First-principles data

Formula & Functional & Remark & Result \\
\hline
amorphous Si$_{0.84}$Ba$_{0.06}$Al$_{0.05}$B$_{0.05}$O$_{0.925}$N$_{0.643}$ & r2SCAN+rVV10 & a learned potential made the glass & density 2.815 g/cm³; Young's modulus 124 GPa; mean coordination of the cations 4.13; mean bond length 1.812 Å; formation energy -2.12 eV/atom \\
amorphous Sb39As23Se38 & r2SCAN+rVV10 & a learned potential made the glass & density 5.335 g/cm³; Young's modulus 23.3 GPa; mean coordination 2.74; mean bond length 2.649 Å; formation energy -0.0563 eV/atom \\
amorphous B42Si40Al11Zn7 oxide & r2SCAN+rVV10 & a learned potential made the glass & density 2.277 g/cm³; Young's modulus 47.3 GPa; mean coordination of the cations 3.62; mean bond length 1.583 Å; formation energy -2.73 eV/atom \\
amorphous Ta49Ti31Hf20 oxide & r2SCAN+rVV10 & a learned potential made the glass & density 7.050 g/cm³; Young's modulus 119 GPa; mean coordination of the cations 5.75; mean bond length 1.988 Å; formation energy -3.23 eV/atom \\
amorphous Si$_{0.85}$Ca$_{0.15}$O$_{0.705}$N$_{0.763}$ & r2SCAN+rVV10 & a learned potential made the glass & density 2.835 g/cm³; Young's modulus 152 GPa; mean coordination of the cations 4.35; mean bond length 1.872 Å; formation energy -1.99 eV/atom \\
amorphous 49.3La$_{2}$O$_{3}$–50.7ZrO$_{2}$ (mol%) & r2SCAN+rVV10 & a learned potential made the glass & density 5.986 g/cm³; Young's modulus 95.8 GPa; mean coordination of the cations 6.57; mean bond length 2.365 Å; formation energy -3.70 eV/atom \\
amorphous 90.1SiO$_{2}$–5.5Al$_{2}$O$_{3}$–4.4La$_{2}$O$_{3}$ (mol%) & r2SCAN+rVV10 & a learned potential made the glass & density 2.656 g/cm³; Young's modulus 68.5 GPa; mean coordination of the cations 4.16; mean bond length 1.740 Å; formation energy -3.05 eV/atom \\
amorphous Al48Zr30Hf22 oxide & r2SCAN+rVV10 & a learned potential made the glass & density 5.546 g/cm³; Young's modulus 146 GPa; mean coordination of the cations 5.58; mean bond length 1.996 Å; formation energy -3.46 eV/atom \\
amorphous Ga19Ge5Se43S33 & r2SCAN+rVV10 & a learned potential made the glass & density 3.697 g/cm³; Young's modulus 19.8 GPa; mean bond length 2.324 Å; formation energy -0.286 eV/atom \\
amorphous Sb$_{29}$Ge$_{21}$Ag$_{20}$Te$_{30}$ & r2SCAN+rVV10 & a learned potential made the glass & density 6.428 g/cm³; Young's modulus 35.7 GPa; mean coordination 4.13; mean bond length 2.801 Å; formation energy 0.0725 eV/atom \\
amorphous Sb$_{32}$In$_{20}$Ge$_{8}$Te$_{40}$ & r2SCAN+rVV10 & a learned potential made the glass & density 5.998 g/cm³; Young's modulus 29.9 GPa; mean coordination 3.20; mean bond length 2.878 Å; formation energy -0.0784 eV/atom \\
amorphous 64.2TiO$_{2}$–19.7BaO–12.4SiO$_{2}$–3.6Bi$_{2}$O$_{3}$ (mol%) & r2SCAN+rVV10 & a learned potential made the glass & density 4.479 g/cm³; Young's modulus 81.8 GPa; mean coordination of the cations 5.80; mean bond length 2.172 Å; formation energy -3.20 eV/atom \\